{"compound": "trigonal aluminum bismuth oxide (AlBiO4)", "space_group": "P3121, trigonal", "method": "MACE-MPA-0 (machine-learned potential)", "volume [Å³/atom]": 16.2}
{"compound": "orthorhombic intermetallic LuFePt", "space_group": "Imma, orthorhombic", "method": "GGA-PBE", "volume [Å³/atom]": 17.1}
{"compound": "LaAl2", "space_group": "Fd-3m", "system": "on the lattice of CaAl2", "method": "GGA-PBE", "remark": "without LO-TO splitting", "highest zone-center phonon [cm-1]": 329}
{"compound": "hexagonal molybdenum rhenium telluride (MoReTe4)", "space_group": "P-6m2, hexagonal", "method": "optB88-vdW", "density of states within about 0.2 eV of the Fermi level [states/eV per atom]": 0.607, "spin polarisation near the Fermi level [%]": 17.21, "largest spin moment on one atom [μB]": 0.363}